Calculated properties

Nb₄Se₃S₃ (space group Pm, #6), superlattice, 1/1 stacking by r²SCAN (remark: doubtful: the cell's symmetry or starting geometry may have kept it from a lower structure) → average distance from S to its 3 nearest neighbors 2.509 angstrom
ScRbSeS (space group Pm, #6), superlattice, 3/3 stacking by HSE → average distance from S to its 3 nearest neighbors 2.625 angstrom, average distance from Se to its 3 nearest neighbors 2.739 angstrom
VCoS₃ (space group P2₁/m, #11) by r²SCAN → average distance from S to its 3 nearest neighbors 2.277 angstrom